When Ru2In3Pb (Pmma) is calculated with HSE06 (remark: doubtful: it includes the strain energy of another functional's geometry), the formation energy is -0.03 eV per atom.

We ran BLYP on NiCu2In3 (#156) (remark: doubtful: it includes the strain energy of another functional's geometry) and found that its formation energy is 0.33 eV per atom.

We ran r²SCAN on SnCd2HgS4 (I-42m) and found that its formation energy is -0.45 eV per atom.

When TiAu4Zn3 (#141) is calculated with SG4, the formation energy is -0.26 eV per atom.

When ordered Mg1.5Cd0.5SnO3 (#99) is calculated with rev-vdW-DF2, the formation energy is -1.79 eV per atom.

When Ru2Co5Ni (#139) is calculated with r²SCAN (remark: doubtful: it includes the strain energy of another functional's geometry), the formation energy is 0.15 eV per atom.

We ran PBEsol on Sr2Ti2O5 (#47) and found that its formation energy is -3.05 eV per atom.

When Ag2AlGaTe4 (I-4) is calculated with PBEsol+D3 (remark: doubtful: it includes the strain energy of another functional's geometry), the formation energy is -0.18 eV per atom.

When Pb2HgSnTe4 (P2/m) is calculated with PBEsol, the formation energy is -0.25 eV per atom.

When TaCu6Al5 (Cmmm) is calculated with SG4, the formation energy is -0.13 eV per atom.

We ran PET-OMat-S (machine-learned potential) on PdAgZnGa (F-43m) and found that its formation energy is -0.28 eV per atom.

When CoIn8 (P-62m) is calculated with PBEsol, the formation energy is 0.03 eV per atom.

We ran MS2 on Ti6ZnGa (#200) (remark: doubtful: it includes the strain energy of another functional's geometry) and found that its formation energy is -0.22 eV per atom.

We ran PET-OMat-S (machine-learned potential) on Ta12NiRh3 (Fm-3) and found that its formation energy is -0.26 eV per atom.

When CdAl4P4S (R3m) is calculated with PBEsol, the formation energy is -0.59 eV per atom.

When CaY2O4 (#227) is calculated with AM05, the formation energy is -3.45 eV per atom.

We ran WC on CaLaMg (I4mm) (remark: doubtful: it includes the strain energy of another functional's geometry) and found that its formation energy is -0.01 eV per atom.

We ran rev-vdW-DF2 on ordered Bi2Se0.5S0.5Te2 (#12) (C2/m atomic arrangement with 100% mixed pairs) and found that its formation energy is -0.27 eV per atom.

When WCo5 (#65) is calculated with LDA (remark: doubtful: it includes the strain energy of another functional's geometry), the formation energy is -0.01 eV per atom.

We ran PBEsol on CdPd5Zn2 (P42/mmc) and found that its formation energy is -0.40 eV per atom.

When ordered Sc0.5In0.25Ga0.25N (#44) is calculated with r²SCAN, the formation energy is -1.08 eV per atom.

We ran HSE06 on Cs2HAuI6 (#139) and found that its formation energy is -0.82 eV per atom.

When Ni7PtAl4 (#6) is calculated with PBEsol, the formation energy is -0.57 eV per atom.

When ordered Mg0.25Hg0.75Se0.75Te0.25 (#25) is calculated with PBEsol, the formation energy is -0.31 eV per atom.